1. La3ZnIn2(110) surface (space group No. 123), d_slab = 10.6 Å: HSE03+SOC (remark: doubtful: it includes the strain energy of another functional's geometry) surface energy 0.8 J/m²
2. Ca3Mg4(110) surface (space group No. 139), d_slab = 7.9 Å: MEAM (force field) surface energy 0.6 J/m²
3. Pt2PdIn4(10-11) surface (space group No. 166), d_slab = 7.2 Å: LDA (remark: doubtful: it includes the strain energy of another functional's geometry) surface energy 1.0 J/m²
4. Hg2Zn3S5 (space group Imm2), (100) surface, 7.8 Å film: PET-OMat-S (machine-learned potential) surface energy 0.3 J/m²